{"formula": "RbNbO3", "sg": "Pbcm", "xc": "r²SCAN", "net moment [μB/atom]": 0.00}